biaxially strained (−1.5%) clean Si(001)-(2×1), reaction Ge2H6(g) → GeH3* + GeH3* (dissociative adsorption; the two halves go to facing atoms of two dimer rows) at whichever two nearby dimer atoms give the lowest path (bare Si and bare Si), 2.29 nm² cell by r2SCAN+rVV10 => TS bond distance Ge-Si, shorter of the two bonds formed in the reaction 2.80 Å, TS bond distance Ge-Si, longer of the two bonds formed in the reaction 3.04 Å, transition-state interatomic distance of the Ge–Ge bond broken in the reaction 2.58 Å, lower bound on the imaginary mode frequency at the first-order saddle point 114 1/cm